Computed values

formula & case & method & remark & result \\
\hline
formation of CH$_3$C(O)CHC(CH$_2$)O* and H* from acac* on the Mo(111) slab & acac: acetylacetonate & harmonic transition-state theory on RPBE//rev-vdW-DF2 & - & decadic logarithm of the forward rate coefficient in s⁻¹ at 200 °C 8.1; decadic logarithm of the forward rate coefficient in s⁻¹ at 300 °C 8.9; decadic logarithm of the forward rate coefficient in s⁻¹ at 400 °C 9.4; log₁₀(k_−1/s⁻¹), reverse step, per site with θ = 1 for each reacting adsorbate, T = 300 °C 5.5 \\
the reaction Ru(EtCp)(dmpd)* → Ru(CH3C(CH)CHC(CH2)CH3)(EtCp)* + H* on Ru(0001) precovered with 5.0 O per nm² & 1.59 nm² cell, dmpd: 2,4-dimethylpentadienyl & harmonic transition-state theory on rev-vdW-DF2 & this method missed its lab check on clean surfaces' barriers; may be too fast, as any rise to the separated fragments isn't counted & decadic logarithm of the forward rate coefficient in s⁻¹ at 200 °C 8.4; decadic logarithm of the forward rate coefficient in s⁻¹ at 300 °C 9.2; decadic logarithm of the forward rate coefficient in s⁻¹ at 400 °C 9.8 \\
reaction Ru(cyclo[CCHCHCHCH])* → Ru* + cyclo[CCHCHCHCH]* on Ru/Si-terminated CsCl-type RuSi(110) & - & harmonic transition-state theory on RPBE//rev-vdW-DF2 & no saddle, and the path may rise further & decadic logarithm of the forward rate coefficient in s⁻¹ at 200 °C -4.8; decadic logarithm of the forward rate coefficient in s⁻¹ at 300 °C -1.6; decadic logarithm of the forward rate coefficient in s⁻¹ at 400 °C 0.7; log₁₀(k_−1/s⁻¹), reverse step, per site with θ = 1 for each reacting adsorbate, T = 300 °C 9.6 \\
the reaction Rh(CH2CHCH2)3* → Rh(CH2CHCH2)2* + CH2CHCH2* on Rh(111) precovered with 5.7 NH per nm² & 1.57 nm² cell & harmonic transition-state theory on r2SCAN+rVV10//rev-vdW-DF2 & the same calculation in rev-vdW-DF2 missed its lab check on clean surfaces' barriers; no saddle, and the path may rise further; the slab's lower magnetic state isn't used; may be too fast, as any rise to the separated fragments isn't counted & decadic logarithm of the forward rate coefficient in s⁻¹ at 200 °C 6.5; decadic logarithm of the forward rate coefficient in s⁻¹ at 300 °C 7.6; decadic logarithm of the forward rate coefficient in s⁻¹ at 400 °C 8.4 \\